Simulation summary

Compound	System	Method	Remark	Bond dissociation energy at 0 K [eV]
the gas-phase dissociation C6H5I → Ph + I	parent molecule: iodobenzene	B2GP-PLYP-D3(BJ)//ωB97X-D3(BJ)	not checked against measurements	2.90
gas-phase dissociation InF3(py) → InF3 + pyridine	py: pyridine	ωB97M-V//ωB97X-D3(BJ)	not checked against measurements	1.59